monoclinic Ni3Cu5 [P2/m], (010) in-plane biaxial strain of +1.5%, no out-of-plane cell relaxation by SevenNet-0 (machine-learned potential) => strain energy E_s 5.147 meV/atom, average of the two in-plane principal stresses (tension taken as positive) 4.659 GPa
tetragonal SrCaZrTiO6 [P4/n], under uniaxial strain of +2.4% in the [110] direction, other dimensions fixed by PET-OMat-S (machine-learned potential) => strain energy E_s 5.917 meV/atom, uniaxial normal stress (compression negative) 5.979 GPa
monoclinic SnHgSe2 [Cm], +1% equibiaxial strain in (001) by PBE+D3(BJ) => strain energy E_s 0.749 meV/atom, average of the two in-plane principal stresses (tension taken as positive) 0.463 GPa
tetragonal zirconium dioxide, -1.2% equibiaxial strain in (001) by rigid-ion Morse (force field) (remark: doubtful) => strain energy E_s 7.635 meV/atom, average of the two in-plane principal stresses (tension taken as positive) -9.450 GPa
cubic perovskite CsHgF3 [Pm-3m], -1% equibiaxial strain in (001) by PBE+D3(BJ) => strain energy E_s 1.597 meV/atom, average of the two in-plane principal stresses (tension taken as positive) -1.321 GPa
tetragonal SnSi2C3 [I-4m2], (001) in-plane biaxial strain of +2.4%, no out-of-plane cell relaxation by DFT (PBEsol) (remark: doubtful) => strain energy E_s 17.91 meV/atom
hexagonal-diamond Ge [P63/mmc], +2.4% biaxial strain in the (0001) plane, other dimensions held by DFT (PBEsol) => strain energy E_s 13.19 meV/atom, average of the two in-plane principal stresses (tension taken as positive) 3.717 GPa
In4GaP2As3 [Imm2], +3% biaxial strain in the (100) plane by r²SCAN+rVV10 => strain energy E_s 18.58 meV/atom, average of the two in-plane principal stresses (tension taken as positive) 3.652 GPa
cubic PbLi2Sn [Fm-3m], strained +1.5% in shear between [110] and [001] by MACE-MPA-0 (machine-learned potential) => strain energy E_s 0.323 meV/atom, shear stress 0.316 GPa
α-zinc sulphate, under uniaxial strain of +1.6% in the [010] direction, other dimensions fixed by PET-OMAD-S+D3(BJ) (machine-learned potential) => strain energy E_s 0.998 meV/atom, uniaxial normal stress (compression negative) 1.713 GPa
monoclinic LaY2LuO6 [Pm], strained +4.5% in shear between [001] and [010] by MACE-MPA-0+D3(BJ) (machine-learned potential) => strain energy E_s 4.509 meV/atom, shear stress 2.287 GPa
InSbPAs [Pmm2], +0.75% biaxial strain in the (010) plane by PET-OMAD-S (machine-learned potential) => strain energy E_s 0.762 meV/atom, average of the two in-plane principal stresses (tension taken as positive) 0.646 GPa
trigonal Al6PAs3Sb2 [P3m1], (10-10) in-plane biaxial strain of +1.6%, no out-of-plane cell relaxation by SevenNet-l3i5 (machine-learned potential) => strain energy E_s 5.271 meV/atom, average of the two in-plane principal stresses (tension taken as positive) 2.031 GPa
trigonal MnFeNi [P3m1], strained +1.8% in shear between [0001] and [1-100] by PET-OMAD-S (machine-learned potential) => strain energy E_s 1.218 meV/atom, shear stress 2.131 GPa
trigonal WMo3S4Se4 [P3m1], under uniaxial strain of +3% in the [11-20] direction, other dimensions fixed by PET-MAD-S 1.6+D3(BJ) (machine-learned potential) => strain energy E_s 10.04 meV/atom, uniaxial normal stress (compression negative) 5.490 GPa
Zr2VRu3Si3 [Amm2], -1.2% biaxial strain in the (001) plane by MACE-MPA-0 (machine-learned potential) => strain energy E_s 4.408 meV/atom, average of the two in-plane principal stresses (tension taken as positive) -3.906 GPa